DFT results

ZnNi₂Tb₂ (Immm, No. 71), (001) facet, ISPIN = 1; r²SCAN; surface energy σ 1.26 J/m2
CrNiTe₄ (C2/m, No. 12), (100) facet; r2SCAN+rVV10; vacuum work function 5.09 eV
ZnCdP₄ (P4₁, No. 76), neutral Cd vacancy defect (Vac_Cd), Cd-rich conditions; r2SCAN+rVV10; formation energy 3.02 eV
Ta4AgSe2 (I4/mmm); r²SCAN; volume 18.4 Å³/atom
Al₃Li (I4/mmm, No. 139), (213) facet; r²SCAN; surface energy σ 0.82 J/m2
Zr₂GeSiAsTe (P4/nmm, No. 129); r²SCAN; G-modulus 67 GPa; Young's modulus E 165 GPa
Zr₃CuS₆ (P31m, No. 157); r²SCAN; theoretical energy gap 0.00 eV
Sc₄MnMgTe₈ (F4̄3m, No. 216); r²SCAN (remark: the magnetic order is undecided); magnetic moment 0.36 Bohr magnetons per atom